DFT results

According to PBEsol ΔSCF on r²SCAN+rVV10 geometries, a surface Ru atom (bonded to 9 Ru, and to C and W of the adsorbate; level with the adsorbate-free surface's top heavy atom; one of 2 alike) beside the adsorbed product of the step W(CO)6 → W(CO)5* + CO* on Ru(0001) (clean surface) (coverage 0.99 per nm²) (remark: its lab check passed, but had no case like this; the product may have lower forms) has a Ru 3d5/2 core-level binding energy relative to E_F (calibrated against one experimental peak) of 279.73 eV and a XPS chemical shift of Ru 3d5/2 from the substrate component of -0.26 eV.